AlN in P63mc, B substituting for Al at the I2 intrinsic stacking fault on (0001), q = 0
functional: r²SCAN
QTAIM charge of B in the site adjacent to the fault plane: 2.16 e
distance between boron and its closest atom, for B on the site nearest the fault plane: 1.683 Å
Bader charge on B in the bulk-like region far from the fault: 2.18 e
distance between B and its closest neighboring atom, far from the fault: 1.651 Å
relaxation volume at a bulk-like site far from the fault plane: -10.0 Å^3